Formula, Case, Theory, Remark, Result
"methylated amorphous SiO2 (a model of SiOCH), with 2.8 Si-CH3 and 1.4 OH per nm², carrying the product of O-H* + Mo(NMe2)4 → O-Mo(NMe2)3* + HNMe2", "reaction Mo(NMe2)3* + H2 → MoH(NMe2)2* + HNMe2, 1.45 nm² cell, gas at 10 Pa", transition-state theory on ωB97M-V//r2SCAN+rVV10, not checked against measurements; a structure isn't fully relaxed; one patch of a glass that a learned potential made; the reference surface isn't in its lowest form; the reference surface relaxed to a lower form; the slab may have a lower form, "log10 of the rate constant of the reverse reaction in s⁻¹ at 250 °C 1.7; E_a for desorption of the gaseous product (Arrhenius, 250 °C) 0.79 eV; base-10 logarithm of the product desorption rate constant in s⁻¹ at 250 °C 9.7"
bare W(110), "reaction [C6H5O3P]H* + HfCl4 → [C6H5O3P]HfCl3* + HCl at a full inhibitor layer of phenylphosphonic acid (bound by PhPO3H2 → PC6H6O3* + ½ H2; 2.0 per nm²), 1.48 nm² cell", r2SCAN+rVV10, not checked against measurements, apparent barrier (transition state vs. separated reactants) -0.78 eV; activation energy E_a referenced to the adsorbed state 0.74 eV; reaction energy from the separated reactants to the adsorbed products -0.87 eV; ΔE_rxn (separated reactants → separated products) -0.35 eV
a-HfO2 with a surface OH coverage of 6.7 per nm², "reaction HfCl4 → HfCl3* + Cl* at a full inhibitor layer of butanoic acid (bound by nPrCOOH + OH* → C4H7O2* + H2O; 5.0 per nm²), 1.19 nm² cell, gas at 10 Pa", transition-state theory on optB88-vdW//r2SCAN+rVV10, "not checked against measurements; from a constrained structure, not a true saddle; in the adsorbed product the ligand only bridges to the surface; one patch of a glass that a learned potential made; other bonds change too; the inhibitors move aside, over an unknown barrier; the product can fall back, so it assumes a further step that takes 1 s; the top may be a constrained point on the way into the layer; the top of the way in, as none of the reaction's own was located; with estimated vibrations", "log10 of the net turnover frequency in s⁻¹ at 150 °C, neglecting competing reactions -12.6; log10 of the net turnover frequency in s⁻¹ at 250 °C, neglecting competing reactions -10.5; log10 of the net turnover frequency in s⁻¹ at 350 °C, neglecting competing reactions -10.2"
w-CoO(0001) with a bridging OH density of 5.7 × 10¹⁴ cm⁻² (Co native oxide model), "reaction [C4H10O3P]* + Ru(tmm)(CO)3 → [C4H10O3P]Ru(tmm)(CO)2* + CO (Ru(tmm)(CO)3 = tricarbonyl(trimethylenemethane)ruthenium) at a full inhibitor layer of butylphosphonic acid (bound by BuPO3H2 → PC4H10O3* + H*; 2.8 per nm²), 1.40 nm² cell, gas at 10 Pa", transition-state theory on optB88-vdW//r2SCAN+rVV10, not checked against measurements; an unconfirmed saddle; this method nearly closes the oxide's gap; with estimated vibrations, "log10 of the net turnover frequency in s⁻¹ at 150 °C, neglecting competing reactions -11.7; log10 of the net turnover frequency in s⁻¹ at 250 °C, neglecting competing reactions -9.6; log10 of the net turnover frequency in s⁻¹ at 350 °C, neglecting competing reactions -8.1"